DFT results

TaVC2 (space group P-6) | PET-OMAD-S (machine-learned potential) | G_H: 114.6 GPa | Young's modulus E in the Hill approximation: 300.0 GPa | elastic modulus C11: 386.4 GPa | elastic modulus C12: 210.3 GPa | elastic modulus C13: 149.0 GPa | elastic modulus C33: 577.5 GPa
SnZn4SiO8 (space group F-43m) | PBEsol | G_H: 47.31 GPa | Young's modulus E in the Hill approximation: 130.2 GPa | elastic modulus C11: 215.0 GPa | elastic modulus C12: 155.9 GPa | elastic modulus C44: 64.89 GPa | largest normal-mode wavenumber at the simulation cell's Brillouin-zone center: 748.8 cm^-1
GaIn4As3Sb2 (space group Cm) | MACE-MPA-0 (machine-learned potential) | G_H: 19.72 GPa | Young's modulus E in the Hill approximation: 51.79 GPa | largest normal-mode wavenumber at the simulation cell's Brillouin-zone center: 211.3 cm^-1 | excess enthalpy over a mechanical mixture of Cm In5As3Sb2 and Cm Ga5As3Sb2: 9.738 meV per atom
SrCsBrCl2 (space group P4mm) | rev-vdW-DF2 | G_H: 9.29 GPa | Young's modulus E in the Hill approximation: 24.06 GPa | largest normal-mode wavenumber at the simulation cell's Brillouin-zone center: 241.9 cm^-1 | Poisson's ratio from the Hill-averaged bulk and shear moduli: 0.295 | longitudinal sound velocity v_l (polycrystalline): 3.160 km/s | polycrystalline shear wave velocity: 1.704 km/s
SnSi11 (space group Cm) | PBEsol | G_H: 55.97 GPa | Young's modulus E in the Hill approximation: 138.2 GPa | Poisson's ratio from the Hill-averaged bulk and shear moduli: 0.235 | empirically estimated Vickers hardness: 8.451 GPa
K5NaAu2O2 (space group I4/mmm) | PBE | G_H: 13.93 GPa | Young's modulus E in the Hill approximation: 34.66 GPa | largest normal-mode wavenumber at the simulation cell's Brillouin-zone center: 334.4 cm^-1
In2ScYN4 (space group Cm) | PBE | G_H: 95.88 GPa | Young's modulus E in the Hill approximation: 240.7 GPa | Poisson's ratio from the Hill-averaged bulk and shear moduli: 0.255
La2AlGaO6 (space group C2/m) | PBEsol | G_H: 84.69 GPa | Young's modulus E in the Hill approximation: 220.8 GPa | largest normal-mode wavenumber at the simulation cell's Brillouin-zone center: 727.4 cm^-1 | excess enthalpy over a mechanical mixture of Imma LaGaO3 and Imma LaAlO3: 3.898 meV per atom | Poisson's ratio from the Hill-averaged bulk and shear moduli: 0.303 | longitudinal sound velocity v_l (polycrystalline): 6.571 km/s
TaNbC2 (space group P4/mmm) | PET-OMat-S (machine-learned potential) | G_H: 166.9 GPa | Young's modulus E in the Hill approximation: 422.6 GPa | elastic modulus C11: 511.6 GPa | elastic modulus C12: 248.2 GPa | elastic modulus C13: 141.2 GPa | elastic modulus C33: 619.3 GPa
ZrHfGe2O8 (space group I-4) | MACE-MPA-0+D3(BJ) (machine-learned potential) | G_H: 94.47 GPa | Young's modulus E in the Hill approximation: 247.9 GPa | largest normal-mode wavenumber at the simulation cell's Brillouin-zone center: 743.5 cm^-1 | excess enthalpy over a mechanical mixture of I41/a HfGeO4 and I41/a ZrGeO4: 0.835 meV per atom | Poisson's ratio from the Hill-averaged bulk and shear moduli: 0.312 | longitudinal sound velocity v_l (polycrystalline): 6.964 km/s
HgCd5S3TeSe2 (space group Pm) | PET-OMAD-S+D3(BJ) (machine-learned potential) | G_H: 14.17 GPa | Young's modulus E in the Hill approximation: 39.24 GPa | largest normal-mode wavenumber at the simulation cell's Brillouin-zone center: 293.2 cm^-1 | excess enthalpy over a mechanical mixture of Pm Cd5HgS3Te3 and Pm Cd5HgS3Se3: 0.683 meV per atom | Poisson's ratio from the Hill-averaged bulk and shear moduli: 0.385 | longitudinal sound velocity v_l (polycrystalline): 3.560 km/s
AgGaTe2 (space group I-42d) | r²SCAN | G_H: 17.86 GPa | Young's modulus E in the Hill approximation: 47.47 GPa | elastic modulus C11: 62.66 GPa | elastic modulus C12: 37.87 GPa | elastic modulus C13: 39.12 GPa | elastic modulus C33: 58.67 GPa
Se2S7 (space group P1) | PET-OMAD-S+D3(BJ) (machine-learned potential) | G_H: 15.38 GPa | Young's modulus E in the Hill approximation: 38.41 GPa | largest normal-mode wavenumber at the simulation cell's Brillouin-zone center: 424.4 cm^-1 | Poisson's ratio from the Hill-averaged bulk and shear moduli: 0.248
GaInSeTe (space group P3m1) | SevenNet-0+D3(BJ) (machine-learned potential) | G_H: 8.24 GPa | Young's modulus E in the Hill approximation: 22.31 GPa | elastic modulus C11: 48.52 GPa | elastic modulus C12: 23.33 GPa | elastic modulus C13: 12.97 GPa | elastic modulus C33: 37.14 GPa
PtSn3Se2S6 (space group R-3m) | PET-OMat-S (machine-learned potential) | G_H: 24.13 GPa | Young's modulus E in the Hill approximation: 60.12 GPa | elastic modulus C11: 67.31 GPa | elastic modulus C12: 21.56 GPa | elastic modulus C13: 22.20 GPa | elastic modulus C33: 92.14 GPa
Al3InC3 (space group P-6m2) | MACE-MPA-0 (machine-learned potential) | G_H: 44.23 GPa | Young's modulus E in the Hill approximation: 119.9 GPa | elastic modulus C11: 248.7 GPa | elastic modulus C12: 133.1 GPa | elastic modulus C13: 60.76 GPa | elastic modulus C33: 246.9 GPa
Mo2Nb2Se3S3 (space group Pm) | PET-OMat-S (machine-learned potential) | G_H: 43.45 GPa | Young's modulus E in the Hill approximation: 108.8 GPa | largest normal-mode wavenumber at the simulation cell's Brillouin-zone center: 407.6 cm^-1 | excess enthalpy over a mechanical mixture of P21/m NbMoSe3 and P21/m NbMoS3: 11.38 meV per atom | Poisson's ratio from the Hill-averaged bulk and shear moduli: 0.252 | longitudinal sound velocity v_l (polycrystalline): 4.574 km/s
Al3Ga4As6Sb (space group I-4m2) | PET-OMat-S (machine-learned potential) | G_H: 36.14 GPa | Young's modulus E in the Hill approximation: 90.14 GPa | elastic modulus C11: 113.6 GPa | elastic modulus C12: 21.92 GPa | elastic modulus C13: 42.58 GPa | elastic modulus C33: 93.01 GPa
Ni2PtFe (space group Cmmm) | PET-OMat-S (machine-learned potential) | G_H: 90.35 GPa | Young's modulus E in the Hill approximation: 233.2 GPa
HgCdSeTe (space group P3m1) | Stillinger-Weber (force field) | G_H: 19.50 GPa | Young's modulus E in the Hill approximation: 51.36 GPa | elastic modulus C11: 74.47 GPa | elastic modulus C12: 35.43 GPa | elastic modulus C13: 30.78 GPa | elastic modulus C33: 77.20 GPa
TaAs (space group I41md) | PBE | G_H: 99.59 GPa | Young's modulus E in the Hill approximation: 251.3 GPa | elastic modulus C11: 299.6 GPa | elastic modulus C12: 143.4 GPa | elastic modulus C13: 114.2 GPa | elastic modulus C33: 252.5 GPa
WTa3C4 (space group Pm-3m) | PET-OMAD-S (machine-learned potential) | G_H: 150.3 GPa | Young's modulus E in the Hill approximation: 390.0 GPa | largest normal-mode wavenumber at the simulation cell's Brillouin-zone center: 634.6 cm^-1
ordered InTe0.5Se0.5 (space group R3m) | MACE-MPA-0+D3(BJ) (machine-learned potential) | G_H: 11.76 GPa | Young's modulus E in the Hill approximation: 30.45 GPa | elastic modulus C11: 51.26 GPa | elastic modulus C12: 18.42 GPa | elastic modulus C13: 12.08 GPa | elastic modulus C33: 38.25 GPa
Sc2GaInO6 (space group R3) | MACE-MPA-0 (machine-learned potential) | G_H: 72.60 GPa | Young's modulus E in the Hill approximation: 190.2 GPa | elastic modulus C11: 281.7 GPa | elastic modulus C12: 138.5 GPa | elastic modulus C13: 104.0 GPa | elastic modulus C33: 249.8 GPa
SnCdP2 (space group P3m1) | PET-OMat-S (machine-learned potential) | G_H: 21.84 GPa | Young's modulus E in the Hill approximation: 57.29 GPa | elastic modulus C11: 80.47 GPa | elastic modulus C12: 45.61 GPa | elastic modulus C13: 26.30 GPa | elastic modulus C33: 98.66 GPa
ScYLa2O6 (space group R3) | SevenNet-l3i5+D3(BJ) (machine-learned potential) | G_H: 57.49 GPa | Young's modulus E in the Hill approximation: 149.1 GPa | elastic modulus C11: 252.8 GPa | elastic modulus C12: 125.8 GPa | elastic modulus C13: 75.16 GPa | elastic modulus C33: 130.6 GPa
AlGaTaSc (space group Pmm2) | MACE-MPA-0 (machine-learned potential) | G_H: 63.47 GPa | Young's modulus E in the Hill approximation: 162.1 GPa | Poisson's ratio from the Hill-averaged bulk and shear moduli: 0.277 | longitudinal sound velocity v_l (polycrystalline): 5.151 km/s | polycrystalline shear wave velocity: 2.861 km/s | Debye temperature Θ_D from the average sound velocity: 367.0 K
InGaAl4N6 (space group Pm) | SevenNet-0+D3(BJ) (machine-learned potential) | G_H: 91.50 GPa | Young's modulus E in the Hill approximation: 236.8 GPa | largest normal-mode wavenumber at the simulation cell's Brillouin-zone center: 760.1 cm^-1 | excess enthalpy over a mechanical mixture of Pm GaAl2N3 and Pm InAl2N3: 12.84 meV per atom
MoTiN2 (space group P-3m1) | SevenNet-l3i5 (machine-learned potential) | G_H: 84.28 GPa | Young's modulus E in the Hill approximation: 228.9 GPa | elastic modulus C11: 379.9 GPa | elastic modulus C12: 222.8 GPa | elastic modulus C13: 160.5 GPa | elastic modulus C33: 583.0 GPa
ordered NbW0.5Mo1.5 (space group Cmm2) | PET-OMat-S (machine-learned potential) | G_H: 82.42 GPa | Young's modulus E in the Hill approximation: 220.5 GPa
Ge2PbSiN4O2 (space group P1) | MACE-MPA-0+D3(BJ) (machine-learned potential) | G_H: 35.73 GPa | Young's modulus E in the Hill approximation: 90.12 GPa | largest normal-mode wavenumber at the simulation cell's Brillouin-zone center: 822.4 cm^-1 | Poisson's ratio from the Hill-averaged bulk and shear moduli: 0.261 | longitudinal sound velocity v_l (polycrystalline): 4.537 km/s | polycrystalline shear wave velocity: 2.580 km/s
K4ZnPAs (space group R3m) | MACE-MPA-0 (machine-learned potential) | G_H: 7.74 GPa | Young's modulus E in the Hill approximation: 19.77 GPa | elastic modulus C11: 27.33 GPa | elastic modulus C12: 7.55 GPa | elastic modulus C13: 7.35 GPa | elastic modulus C33: 34.03 GPa